{"compound": "Mg2FeO4", "space_group": "I41/amd", "method": "r²SCAN+U", "largest atomic moment [μB]": 3.52, "magnetisation [T]": 0.64, "size of the spin polarisation at Fermi level [%]": 100, "lead of parallel spins over the best other order [meV per magnetic atom]": 26}
{"compound": "KTl5S3", "space_group": "Pnma", "method": "r²SCAN+rVV10", "volume [Å³/atom]": 29.5}
{"compound": "Cd3AsSe4Br", "space_group": "P63mc", "method": "r²SCAN+D4", "density [g/cm³]": 5.39, "energy above competing phases [meV/atom]": 25}
{"compound": "SrLa3Co2O8", "space_group": "Cm", "method": "PBE+U", "calculated least direct gap [eV]": 1.55}
{"compound": "LaPt4B", "space_group": "P6/mmm", "method": "GGA-PBE", "formation energy [eV/atom]": -0.81}
{"compound": "KNiO2", "space_group": "P4/nmm", "method": "r²SCAN+U", "formation energy [eV/atom]": -1.11}
{"compound": "Ruddlesden-Popper K3Co2F7", "method": "r²SCAN+U", "density [g/cm³]": 3.50, "energy above competing phases [meV/atom]": -1}
{"compound": "Sr3CrO5", "space_group": "Pmmm", "method": "r²SCAN+U+rVV10", "volume [Å³/atom]": 13.8}